Compound  Symmetry  System  Functional  Remark  Result
MnZn6CoN2  I4/mmm  -  LDA  doubtful  magnetic moment per atom 0.10 Bohr magnetons per atom
VTe2  P-6m2, no. 187  (0001)-plane biaxial strain: +2%  r²SCAN+rVV10  -  strain component in the direction normal to (0001) -1.893 %
Mg2YPd2  I4/mmm  on the lattice of Mg2YNi2  PET-OMat-S (machine-learned potential)  without LO-TO splitting  ω_max(Γ) 373 1/cm
Mg4RhNi  I422  -  LDA  -  formation enthalpy -0.28 eV atom⁻¹
Li2Al2Se3Te  C2  -  r²SCAN+D3(BJ)  doubtful: it includes the strain energy of another functional's geometry  formation enthalpy -1.14 eV atom⁻¹
NbCsO3  P4mm, no. 99  -  PBEsol  -  calculated E_gap 1.61 eV
PtSn3S4Se2Te2  P1, no. 1  -  rVV10  without LO-TO splitting  ω_max(Γ) 271 1/cm
CdMg5O6  P-6m2, no. 187  -  PBEsol  -  optical transition energy (median) 8.786 eV
Ga2In2P3As  Cmm2, no. 35  cell parameters taken from In2Ga2P3Sb  M06-SX  -  calculated E_gap 1.15 eV
BiOF  P3m1  -  rVV10  without LO-TO splitting  ω_max(Γ) 356 1/cm
Cd2MgS2Se  I-4m2, no. 119  +2.4% biaxial strain in (001), no Poisson relaxation  r2SCAN  -  average distance from each atom to its closest neighbor 2.564 angstrom; minimum distance from Mg to its nearest neighbors 2.505 angstrom; d_max from Mg to its first coordination shell 2.505 angstrom
Sn3AgBa  I4mm, no. 107  -  HSE06  -  calculated E_gap 0.00 eV
RhNiMg2  P4/mmm  -  r²SCAN+rVV10  -  DOS within ~0.4 eV of EF 0.437 states/eV per atom
Ba4Ge2SeS7  P1, no. 1  cell parameters taken from Ba4Si2SeS7  PBEsol  -  lowest Γ-point phonon frequency excluding acoustic modes (imaginary reported as negative) 50.09 1/cm; average high-frequency dielectric constant 5.668; long-wavelength index of refraction (isotropic average) 2.381
Sn3Bi2P6  R3m, no. 160  -  vdW-DF2  -  average volume per atom 27.0 Å³/atom
CuAl2-type FeGe2  -  (110)-plane biaxial strain: +0.8%  r2SCAN  -  average volume per atom 14.6 Å³/atom